| Compound | Symmetry | System | Theory | Remark | Result |
|---|---|---|---|---|---|
| reaction Ru(tmm)(CO)* → Ru(tmm)* + CO* on Ru/Si-terminated CsCl-type RuSi(110) | - | tmm: trimethylenemethane | r2SCAN+rVV10//rev-vdW-DF2 | the same calculation in rev-vdW-DF2 missed its lab check | activation barrier from the adsorbed reactant 0.55 eV |
| an O vacancy near the interface of amorphous ZrO2 on amorphous Al2O3 | - | 1.8 Å into the amorphous ZrO2 from interface 1, at a site bonded to 4 Zr | HSE06 | one site in one model; a lower structure may be missing; this method missed its lab check | effective correlation energy U (charge +1) 0.04 eV |
| bond scission of adsorbed CH3N(CH2)NH2 that gives CH3N(CH)NH2* and H* on cobalt (0001) | - | - | rev-vdW-DF2 | this method missed its lab check | activation barrier from the adsorbed reactant 0.51 eV |
| bare TiN(100) | - | MoCl5 adsorbed on a full inhibitor layer of butylphosphonic acid (bound by BuPO3H2 → PC4H10O3* + ½ H2; 5.6 per nm²), 1.78 nm² cell, gas at 10 Pa | transition-state theory on rev-vdW-DF2//r2SCAN+rVV10 | not checked against measurements; the adsorbed precursor is ionized, so this holds only at about one per cell; with estimated vibrations | log10 of the equilibrium fractional coverage by the intact molecule, ignoring reactions (400 °C) -6.6 |
| beta-silicon nitride | P6_3/m | As-for-Si substitution, charge -1, As relaxed off the site, like an interstitial beside a vacancy, no free-carrier scattering, 1e20 defects/cm³, averaged over directions | PBEsol (partly with r2SCAN force constants) + T-matrix and Boltzmann transport | the same calculation in r2SCAN missed its lab check on dopants that give free carriers; the defect's scattering is probably a little low; may not be converged in the phonon mesh; this method makes the pure crystal's conductivity far too high | lattice thermal conductivity at 200 K 94.2 W/(m K); lattice thermal conductivity at 400 K 54.1 W/(m K); lattice thermal conductivity at 600 K 39.3 W/(m K) |
| amorphous multicomponent oxide with In, Ga and Zn cations in a mole ratio of 1:4:1 | - | Zn atom (neighbours O at 1.88, 1.99, 2.10, 2.12 and 2.39 Å; H at 1.77 Å; nearest metal Ga at 2.70 Å; 1.77 Å from the defect) at an O vacancy holding two H (charge +1; as two H on metals; the missing O was bonded to 3 Ga and 1 Zn; nearest metals Ga at 1.8 Å, Ga at 2.0 Å, Ga at 2.4 Å, Zn at 2.5 Å and Ga at 3.5 Å) | r2SCAN | a learned potential made the glass; the structure isn't a minimum in HSE06; this form is never the stable one in HSE06 | net s spin on the atom (in its PAW sphere) -0.007 electrons; net p spin on the atom (in its PAW sphere) 0.020 electrons; net d spin on the atom (in its PAW sphere) 0.082 electrons |
| gas-phase dissociation Me2NNH2 → NMe2 + NH2 | - | parent molecule: 1,1-dimethylhydrazine | PBE0-D3(BJ)//ωB97X-D3(BJ) | not checked against measurements | bond dissociation energy at 0 K 2.48 eV |
| vacancy-compensated, anion-doped Pca2₁ HfO2 with N on 3.12% of anion sites and 1.56% of O sites empty | - | (111) film at 0% biaxial strain, Hf32O61N2 cell | r2SCAN | not checked against measurements | mean static permittivity (at fixed strain) 21.5; static permittivity normal to the film (at fixed strain) 21.4; mean optical permittivity 4.78; static permittivity along the long axis a (at fixed strain) 19.4; static permittivity along b (at fixed strain) 22.8; static permittivity along the polar axis c (at fixed strain) 22.4 |